Simulation summary

## Bi3TeS2 [P-3m1], P dopant on a S site (PS) (6-fold site), on 1 of 12 sublattice sites
DFT-LDA results
calculated ε(lowest unoccupied) − ε(highest occupied): 0.000 eV